Simulation summary

When the reaction In(CH3)3(g) → In(CH3)2* + CH3* (dissociative adsorption; In(CH3)2 goes to the N atom and CH3 to the Al atom) at two bonded surface atoms (bare Al and bare N) on clean (10-10) surface of AlN (1.23 nm² cell) is calculated with HSE06-D3(BJ)//r2SCAN+rVV10 (remark: not checked against measurements), the reaction energy with the separated reactants as the zero of energy, to the product is -2.84 eV.

When the etch step (*O)(*Si)(*SiH)SiH + F2(g) → (*O)(*Si)SiHF + *SiHF (F2 breaking the Si-Si dimer bond; O inserted in one of its back bonds) on H-terminated Si(100)-(2×1), one H per dimer atom (1.18 nm² cell) is calculated with ωB97M-V//r2SCAN+rVV10 with a CCSD(T) cluster correction (remark: not checked against measurements), the reaction energy with the separated reactants as the zero of energy is -8.49 eV.

When the reaction O-H* + Mo(cht)(CO)3 → O-Mo(CO)3(cht·H)* (Mo(cht)(CO)3 = tricarbonyl(cycloheptatriene)molybdenum) on amorphous MoO3 with 4.1 OH per nm² (a model of molybdenum's native oxide) (1.46 nm² cell) is calculated with HSE06-D3(BJ)//r2SCAN+rVV10 (remark: not checked against measurements; one patch of a glass that a learned potential made), the ΔE, separated reactants → adsorbed products, annealed surface is -0.92 eV.

We ran optB88-vdW//rev-vdW-DF2 on the reaction Ni(cyclo[C(CHCH3)CHCHCHCH])(EtCp)* → Ni(EtCp)* + cyclo[C(CHCH3)CHCHCHCH]* on Al/Ni-terminated NiAl(110) (remark: this method puts whole depositions too far uphill) and found that its reaction energy for separately adsorbed reactants and products is -1.16 eV.

We ran r2SCAN+rVV10 on the reaction Cl* + H* → HCl(g) (recombinative desorption) at two neighbouring rebonded atoms at a step's foot (Ge-Cl and Ge-H) on otherwise clean Si(001)-2×1 with rebonded SB steps (4.73 nm² cell) (remark: not checked against measurements; a structure isn't fully relaxed; the steps were kept buckled, though a level form with spins is lower in some methods) and found that its E$_{rxn}$ to fully separated products is 2.13 eV.

We ran r2SCAN+rVV10//rev-vdW-DF2 on *TaCl$_{5}$ + *SiI$_{3}$ → *TaCl$_{4}$ + *SiClI$_{3}$ on Si-terminated TaSi$_{2}$(10-12) (remark: this method puts whole depositions too far uphill) and found that its reaction energy for separately adsorbed reactants and products is 0.93 eV.

When the reaction P-O + HF → P-F + H-O of one molecule with one P-O bond in Si$_{28}$B$_{6}$P$_{4}$O$_{75}$ model of BPSG with three B and two P for every 14 Si (at one 1.57 Å bond picked for a low transition state and for a low product, with the attacked P bonded to 4 O, and the leaving O to 1 P and 1 Si at an angle of 151° to the bond) is calculated with rev-vdW-DF2 on r2SCAN+rVV10 geometries (remark: the same calculation in r2SCAN+rVV10 missed its lab check on reaction energies; the glass is a bond-switching model), the reaction energy relative to the gas-phase molecule and the pristine glass (negative = exothermic) is -0.57 eV.

We ran r2SCAN+rVV10//rev-vdW-DF2 on bond cleavage in CH$_{2}$CH* yielding C$_{2}$H$_{2}$* + H* on ε-TaN(10-11) terminated by N atoms (remark: not checked against measurements) and found that its reaction energy for separately adsorbed reactants and products is -0.91 eV.

When the etch step *Hf + *OH + HCl(g) → *Hf-Cl + H2O(g) (HCl turning OH into H2O; once the site has reacted with 1 HCl) on unmodified (-111) face of monoclinic-phase HfO$_{2}$ (1.31 nm² cell) is calculated with HSE06-D3(BJ)//r2SCAN+rVV10 (remark: not checked against measurements; other bonds change too), the net reaction energy including product desorption, relative to the separated reactants is -0.27 eV, the energy of the separated products relative to the separated reactants, at the most favourable site found is -0.34 eV and the energy change on desorption of the gaseous product is 0.65 eV.

We ran rev-vdW-DF2 on the cyclo[CH$_{2}$CH$_{2}$CH$_{2}$CHCH](a) → cyclo[CH$_{2}$CH$_{2}$CHCHCH](a) + H(a) step on a NbSi$_{2}$(10-12) slab with Si termination (remark: not checked against measurements) and found that its reaction energy for separately adsorbed reactants and products is -0.10 eV.

When C$_{2}$H$_{5}$(ads) → CH$_{3}$CH(ads) + H(ads) on the Mo(111) surface is calculated with optB88-vdW//rev-vdW-DF2 (remark: not checked against measurements), the reaction energy for separately adsorbed reactants and products is -0.02 eV.

When the reaction cyclo[C(CH(CH3)2)CH(O)CHC(CH3)CHCH]* → cymene* + O* on Ru(0001) (cymene: p-cymene) is calculated with RPBE//rev-vdW-DF2 (remark: not checked against measurements), the reaction energy for separately adsorbed reactants and products is -1.41 eV.